DFT results

With r2SCAN+D3(BJ), we obtain for C2H6Hg2O6S2 (space group C2/c, no. 15) (remark: doubtful) a minimum first-shell distance around Hg of 2.227 Å and a d_max from Hg to its first coordination shell of 2.227 Å.
With r2SCAN meta-GGA, we obtain for Hf3CdHg2Ga6 (space group C2/m, no. 12) a minimum first-shell distance around Hg of 2.918 Å and a d_max from Hg to its first coordination shell of 3.018 Å.